| Formula | Theory | CBO (ZnO relative to Mg0.375Zn0.625O) [eV] | Computed Eg(Mg0.375Zn0.625O) [eV] | Computed Eg(ZnO) [eV] |
|---|---|---|---|---|
| MgxZn1−xO (x = 0.375)–ZnO heterointerface, coherently strained to (10−10)-oriented ZnO | HSE06+SOC | -0.473 | 3.31 | 2.47 |